Simulation summary

compound  space group  system  method  net spin moment of the cell [μB]  largest spin moment on one atom [μB]
NiAl2O4  I4_1/amd  Sb(Al) center, 1 in 8  HSEsol  6.075  1.416
BaSiP2O8  C2/m  Sn(P) center, 1 in 8  PBEsol+D3(BJ)  0.991  0.461